First-principles data

PBEsol run on La3BiO3 [C2/m] finished: bulk modulus K = 84 GPa
PET-MAD-S 1.6+D3(BJ) (machine-learned potential) run on At2Br5Cl [Cm] finished: bulk modulus K = 12 GPa